Calculated properties

rev-vdW-DF2 run on bare Ni(111), ordered monolayer of the amine C8H19N (R-NH2 → RNH2*, R = octyl), 5.5 molecules per nm², 2 per cell (remark: not checked against measurements; uncertain by about 0.2 μB; not every molecule is bonded to the surface) finished: spin moment change Δm_s of the FM slab on coating = -0.2 μB per molecule
BEEF-vdW on rev-vdW-DF2 geometries run on bare Co(0001), ordered monolayer of the alcohol C10H5F17O (R-OH → RO* + ½ H2, R = 1H,1H,2H,2H-perfluorodecyl), 3.17 molecules per nm², 1 per cell (remark: not checked against measurements; uncertain by about 0.2 μB) finished: spin moment change Δm_s of the FM slab on coating = 0.1 μB per molecule